Calculated properties

When W2TiSe4Te2 [P3m1] is calculated with PBEsol+DMFT, the maximum long-time d-shell magnetic moment in the paramagnetic phase is 0.226 Bohr magnetons, the maximum equal-time d-shell moment is 1.631 Bohr magnetons and the quasiparticle mass enhancement factor m*/m$_{b}$ is 1.127.
When CaAlSi [No. 63] is calculated with HLE17, the near-Fermi-level density of states (DOS, window half-width ≈ 0.2 eV) is 0.430 states/eV per atom.
When AlGaP$_{2}$ [No. 31] is calculated with HSE06 (remark: doubtful: it includes the strain energy of another functional's geometry), the AlP–GaP mixing energy (P42/mnm endmembers as reference) is 2.987 meV per atom.
When plattnerite (PbO$_{2}$) (-2.4% isotropic strain within the (100) plane) is calculated with GW (G0W0@PBEsol) (remark: doubtful: the step to a band edge, which was taken from another method's bands, may not hold here), the theoretical minimum direct band gap is 0.545 eV.
We ran PET-MAD-S 1.6 (machine-learned potential) on rock-salt SrSe [No. 225] (ε$_{biax}$ = -3.6% in the (001) plane, all other strains zero) and found that its strain energy per atom is 33.57 meV per atom and its average in-plane stress (tensile positive) is -5.366 GPa.
We ran rev-vdW-DF2 on SiC [No. 187] (-0.5% uniaxial strain parallel to [11$\bar{2}$0]) and found that its strain energy per atom is 0.510 meV per atom and its uniaxial stress σ (positive in tension) is -2.343 GPa.
We ran PBEsol on TaWMo$_{4}$ [No. 164] and found that its cell volume per atom is 15.7 A^3/atom.
We ran PBEsol on SrRhSi$_{6}$ [No. 123] and found that its cell volume per atom is 17.0 A^3/atom.
We ran PBEsol on La2AgIn3 [Cm] and found that its electron-phonon resistivity at 300 K is 71.0 μΩ cm.
When TiSi$_{4}$C$_{5}$ [No. 82] (+2.4% isotropic strain within the (001) plane) is calculated with GFN1-xTB (tight binding), the cell volume per atom is 11.6 A^3/atom.
We ran optB88-vdW on MgCd$_{4}$S$_{5}$ [No. 160] and found that its m$_{e}$* is 0.14 m_e.
We ran DD-RSH-CAM on HfTiS$_{4}$ [No. 164] and found that its theoretical band gap is 1.23 eV.